Computed values

AgBaFSe in P4/nmm, No. 129, (112) face
functional: r²SCAN
surface energy: 0.56 J/m2